DFT results

transition-state theory on optB88-vdW//r2SCAN+rVV10 run on bare Cu(111), reaction Ru(EtCp)2 → C14H17Ru* + H* (by C-H scission; Ru(EtCp)2 = bis(ethylcyclopentadienyl)ruthenium) at a full inhibitor layer of 1-hexyne (bound by BuCCH → C6H9* + ½ H2; 6.1 per nm²), 1.48 nm² cell, gas at 10 Pa (remark: not checked against measurements; a surface atom is drawn up, over an unknown barrier; from a constrained structure, not a true saddle; the final products' energy is unknown; with estimated vibrations) finished: log10 of the net turnover frequency in s⁻¹ at 150 °C, neglecting competing reactions = -45.2, log10 of the net turnover frequency in s⁻¹ at 250 °C, neglecting competing reactions = -36.6, log10 of the net turnover frequency in s⁻¹ at 350 °C, neglecting competing reactions = -30.8
transition-state theory on r2SCAN+rVV10 run on a-Al2O3 with a surface OH coverage of 7.2 per nm², reaction W(CO)6 → W(CO)5* + CO, 1.11 nm² cell, gas at 10 Pa (remark: this method missed its lab check on sticking probabilities; includes a surface proton's move; one patch of a glass that a learned potential made; other bonds change too; the slab has a lower form) finished: log10 of the net turnover frequency in s⁻¹ at 150 °C, neglecting competing reactions = -7.8, log10 of the net turnover frequency in s⁻¹ at 250 °C, neglecting competing reactions = -6.4, log10 of the net turnover frequency in s⁻¹ at 350 °C, neglecting competing reactions = -5.5, log10 of the net turnover frequency in s⁻¹ at 450 °C, neglecting competing reactions = -4.8
transition-state theory on optB88-vdW//r2SCAN+rVV10 run on a-HfO2 with a surface OH coverage of 6.7 per nm², reaction C3H7Cl2Si* + H2O → C3H8Cl2OSi + H* at a full inhibitor layer of trichloro(propyl)silane (bound by Si(nPr)Cl3 + H* → SiC3H7Cl2* + HCl; 2.5 per nm²), 1.19 nm² cell, gas at 10 Pa (remark: r2SCAN+rVV10 missed its lab check on layers' densities and losses; a higher saddle may lie on the way; a lower path may exist; one patch of a glass that a learned potential made; other bonds change too; the loss may only thin the layer; with estimated vibrations) finished: log10 of the net turnover frequency in s⁻¹ at 150 °C, neglecting competing reactions = -10.4, log10 of the net turnover frequency in s⁻¹ at 250 °C, neglecting competing reactions = -8.4, log10 of the net turnover frequency in s⁻¹ at 350 °C, neglecting competing reactions = -7.0, log10 of the net turnover frequency in s⁻¹ at 450 °C, neglecting competing reactions = -6.0
transition-state theory on optB88-vdW//r2SCAN+rVV10 run on a-SiO2 with a surface OH coverage of 4.1 per nm², reaction O-H* + Hf(MeCp)2Me2 → O-Hf(MeCp)Me2* + MeCpH (Hf(MeCp)2Me2 = dimethylbis(methylcyclopentadienyl)hafnium), 1.45 nm² cell, gas at 10 Pa (remark: r2SCAN+rVV10 missed its lab check on sticking probabilities; one patch of a glass that a learned potential made; the saddle may be that of another motion; the slab has a lower form; with estimated vibrations) finished: log10 of the net turnover frequency in s⁻¹ at 150 °C, neglecting competing reactions = -3.3, log10 of the net turnover frequency in s⁻¹ at 250 °C, neglecting competing reactions = -2.3, log10 of the net turnover frequency in s⁻¹ at 350 °C, neglecting competing reactions = -2.3, log10 of the net turnover frequency in s⁻¹ at 450 °C, neglecting competing reactions = -2.3
transition-state theory on optB88-vdW//r2SCAN+rVV10 run on bare W(110) surface, reaction Hf(OtBu)4 → Hf(OtBu)3* + OtBu* (Hf(OtBu)4 = tetrakis(tert-butoxo)hafnium) at a full inhibitor layer of bis(dimethylamino)dimethylsilane (bound by SiMe2(NMe2)2 → SiC4H12N* + C2H6N*; 1.3 per nm²), 1.48 nm² cell, gas at 10 Pa (remark: not checked against measurements; from a constrained structure, not a true saddle; the final products' energy is unknown; the inhibitors move aside, over an unknown barrier; with estimated vibrations) finished: log10 of the net turnover frequency in s⁻¹ at 150 °C, neglecting competing reactions = -32.6, log10 of the net turnover frequency in s⁻¹ at 250 °C, neglecting competing reactions = -27.8, log10 of the net turnover frequency in s⁻¹ at 350 °C, neglecting competing reactions = -24.5
transition-state theory on r2SCAN+rVV10 run on clean TiN(100), reaction [C5H4N]* + Ru(dmbd)(CO)3 → [C5H4N]Ru(dmbd)(CO)2* + CO (Ru(dmbd)(CO)3 = tricarbonyl(2,3-dimethylbutadiene)ruthenium) at a full inhibitor layer of pyridine (bound by pyridine → C5H4N* + ½ H2; 4.5 per nm²), less one molecule per cell,, 1.78 nm² cell, gas at 10 Pa (remark: not checked against measurements; from a constrained structure, not a true saddle; its electronic state is in doubt; the final products' energy is unknown; with estimated vibrations) finished: log10 of the net turnover frequency in s⁻¹ at 150 °C, neglecting competing reactions = -45.4, log10 of the net turnover frequency in s⁻¹ at 250 °C, neglecting competing reactions = -37.3, log10 of the net turnover frequency in s⁻¹ at 350 °C, neglecting competing reactions = -31.7
transition-state theory on rev-vdW-DF2//r2SCAN+rVV10 run on bare Ru(0001) surface, reaction SiMe2(nBu)(NMe2) → SiMe2(nBu)* + NMe2* (SiMe2(nBu)(NMe2) = butyl(dimethylamino)dimethylsilane), 1.01 nm² cell, gas at 10 Pa (remark: this method missed its lab check on sticking probabilities; a lower path may exist; crowded by its periodic images; the product can fall back, so it assumes a further step that takes 1 s; with estimated vibrations) finished: log10 of the net turnover frequency in s⁻¹ at 150 °C, neglecting competing reactions = 0.4, log10 of the net turnover frequency in s⁻¹ at 250 °C, neglecting competing reactions = 0.3, log10 of the net turnover frequency in s⁻¹ at 350 °C, neglecting competing reactions = -0.8, log10 of the net turnover frequency in s⁻¹ at 450 °C, neglecting competing reactions = -2.9
transition-state theory on r2SCAN+rVV10 run on amorphous Si3N4 with 4.3 NH2 and 4.3 NH per 100 Å² of surface, reaction N-[C4H8O]* + Hf(NEtMe)4 → N-Hf(NEtMe)3* + [C4H8O]NEtMe* (Hf(NEtMe)4 = tetrakis(ethylmethylamido)hafnium) at a full inhibitor layer of butanal (bound by butanal → C4H8O*; 0.9 per nm²), 1.16 nm² cell, gas at 10 Pa (remark: not checked against measurements; an unconfirmed saddle; crowded by its periodic images; its edge-sharing tetrahedra may be unusually reactive; one patch of a glass that a learned potential made; the product can fall back, so it assumes a further step that takes 1 s; the slab has a lower form; with estimated vibrations) finished: log10 of the net turnover frequency in s⁻¹ at 150 °C, neglecting competing reactions = -21.9, log10 of the net turnover frequency in s⁻¹ at 250 °C, neglecting competing reactions = -18.8, log10 of the net turnover frequency in s⁻¹ at 350 °C, neglecting competing reactions = -17.2
transition-state theory on rev-vdW-DF2//r2SCAN+rVV10 run on bare Mo(110) surface, reaction GaMe3 → GaMe2* + Me* (GaMe3 = trimethylgallium) at a full inhibitor layer of butanethiol (bound by BuSH → C4H9S* + ½ H2; 5.9 per nm²), 1.54 nm² cell, gas at 10 Pa (remark: not checked against measurements; a higher saddle may lie on the way; from a constrained structure, not a true saddle; the inhibitors move aside, over an unknown barrier; the product can fall back, so it assumes a further step that takes 1 s; the top may be a constrained point on the way into the layer; with estimated vibrations) finished: log10 of the net turnover frequency in s⁻¹ at 150 °C, neglecting competing reactions = -30.7, log10 of the net turnover frequency in s⁻¹ at 250 °C, neglecting competing reactions = -27.6, log10 of the net turnover frequency in s⁻¹ at 350 °C, neglecting competing reactions = -25.5